Simulation summary

- outward diffusion of S at the Si-terminated ZrSi2(021) surface, axes c < a < b, 1.6 S atoms/nm², from its most stable site up to 2.58 Å deep to that on the surface: r2SCAN+rVV10 on rescaled rev-vdW-DF2 geometries (remark: not checked against measurements; metastable, as a structure with a displaced host atom lies over 1 eV lower) overall classical barrier height (ZPE excluded) 0.32 eV
- low-cristobalite SiO<sub>2</sub>(101) carrying 4.9 single (Q³) SiOH groups per 100 Å², reaction O-SiH3* + OH → O-SiH2(OH)* + H (ligand's substitution by a radical; following O-H* + SiH3(NiPr2) → O-SiH3* + HNiPr2; the grafted Si is bonded to one O of the surface), lateral cell size 1.63 nm²: HSE06-D3(BJ)//r2SCAN+rVV10 with a CCSD(T) cluster correction (remark: not checked against measurements; no saddle was found) overall kinetic barrier (largest E<sub>later</sub> − E<sub>earlier</sub> over all pairs of states, counting desorption) 0.04 eV
- outward migration of atomic nitrogen at the aluminum-terminated (100) surface of NiAl, least strongly bound atom of the N adlayer (4.5 nm⁻², 3 per cell), from its lowest-energy site within 2.15 Å below the surface to its lowest-energy adsorption site, other adatoms remaining on the surface: rev-vdW-DF2 (remark: not checked against measurements) overall classical barrier height (ZPE excluded) 0.02 eV, change in the energy barrier on including zero-point energy -0.02 eV, pre-exponential factor at 300 °C 7.2e+12 s⁻¹
- fluorinated α-Al<sub>2</sub>O<sub>3</sub>(0001), θ(F) = 15.3 nm⁻², ligand transfer F* + AlCl2(CH3) → Cl* + AlFCl(CH3), which hands Cl to a top Al atom (originally bonded to 3 O and 3 F), A = 1.37 nm² per surface cell: RPBE//r2SCAN+rVV10 (remark: r2SCAN+rVV10 missed its lab check on barriers; a surface atom is also pulled from its site; the product has a lower form) overall barrier height with desorption, max(E<sub>j</sub> − E<sub>i</sub>) for state j after state i 1.95 eV
- inward hopping of N at the Ru (10-10) facet, N coverage 10.1 nm⁻² (7 per cell), least strongly bound atom, lowest-energy adsorption site → lowest-energy subsurface site (depth ≤ 2.15 Å), others stay on the surface: BEEF-vdW on rescaled rev-vdW-DF2 geometries (remark: not checked against measurements; metastable, as a structure with two adatoms bonded lies lower; the saddle leads to a state with another adatom moved) overall classical barrier height (ZPE excluded) 0.85 eV
- GaF<sub>3</sub>(01-12) (5-fold-coordinated site), ligand transfer F* + NbCl5 → Cl* + NbFCl4, which hands Cl to a top Ga atom (originally bonded to 5 F), A = 2.01 nm² per surface cell: ωB97M-V//r2SCAN+rVV10 (remark: r2SCAN+rVV10 missed its lab check on barriers; a lower path may exist; a more strongly bound state lies off this path; no saddle was found; the ligand ends on another atom) overall barrier height with desorption, max(E<sub>j</sub> − E<sub>i</sub>) for state j after state i 1.26 eV
- (010) surface of YF<sub>3</sub>, ligand transfer F* + TiCl4 → Cl* + TiFCl3, which hands Cl to a top Y atom (originally bonded to 8 F), A = 1.66 nm² per surface cell: HSE06-D3(BJ)//r2SCAN+rVV10 (remark: r2SCAN+rVV10 missed its lab check on barriers; a higher saddle may lie on the way; a lower path may exist; a more strongly bound state lies off this path; the saddle may be that of another motion) overall barrier height with desorption, max(E<sub>j</sub> − E<sub>i</sub>) for state j after state i 1.09 eV
- surface-fluorinated β-Ga<sub>2</sub>O<sub>3</sub>(010), 11.6 F nm⁻², ligand transfer F* + SiF3Cl → Cl* + SiF4, which hands Cl to a top Ga atom (originally bonded to 3 F and 2 O), A = 1.37 nm² per surface cell: RPBE//r2SCAN+rVV10 (remark: r2SCAN+rVV10 missed its lab check on barriers; a more strongly bound state lies off this path; includes a rearrangement after desorption; the barrier may be largely the molecule's release from another site; the surface is metastable, as it has a lower form) overall barrier height with desorption, max(E<sub>j</sub> − E<sub>i</sub>) for state j after state i 0.96 eV
- (001) face of tetragonal SrTiO<sub>3</sub>, SrO-terminated and hydroxylated, with 3.3 OH bridging pairs of Sr and 3.3 lattice OH per nm², etch step *Ti + *OH + HF(g) + NH3(g) → *Ti-F + H2O(g) + NH3(g) (HF turning OH into H2O, with NH3 as the proton's relay, with its F going to Ti), A = 1.21 nm² per surface cell: r2SCAN+rVV10 (remark: not checked against measurements; a better way to the gas may need less; a higher saddle may lie on the way; the saddle covers only a later part of the step; the surface is metastable, as it has a lower form) overall barrier height with desorption, max(E<sub>j</sub> − E<sub>i</sub>) for state j after state i 2.55 eV
- outward F diffusion at Mo(100), 1.3 fluorine atoms per square nanometer, reaching the best surface site from the best buried site no deeper than 2.15 Å: rev-vdW-DF2 (remark: not checked against measurements) overall classical barrier height (ZPE excluded) 0.30 eV, change in the energy barrier on including zero-point energy 0.02 eV, pre-exponential factor at 300 °C 1.5e+12 s⁻¹
- N diffusion from a deeper to a shallower site at Al/Ru-terminated RuAl(110), 1.3 nitrogen atoms per square nanometer, reaching the best surface site from the best buried site no deeper than 2.15 Å: BEEF-vdW on rescaled rev-vdW-DF2 geometries (remark: not checked against measurements) overall classical barrier height (ZPE excluded) 0.22 eV
- nitrogen diffusion toward the stepped Rh(211) surface from below, 1.4 nitrogen atoms per square nanometer, reaching the best surface site from the best buried site no deeper than 2.15 Å: BEEF-vdW on rescaled rev-vdW-DF2 geometries (remark: the same calculation in rev-vdW-DF2 missed its lab check) overall classical barrier height (ZPE excluded) 0.21 eV